Formula, Space group, Functional, Orientation-averaged linear expansion coefficient α(300 K) [ppm/°C], Mean coefficient of linear thermal expansion from 300 to 1000 K [ppm/°C], Coefficient of thermal expansion at 300 K in the full quasiharmonic approximation [ppm/°C], Thermodynamic Gruneisen parameter (300 K), Thermal pressure slope αV·KT at 300 K [MPa/K], Relative volume increase due to zero-point motion [% of volume]
LaCrOS2, Pnma, DFT-r2SCAN, 9.8, 10.6, 10.3, 1.37, 2.8, 0.55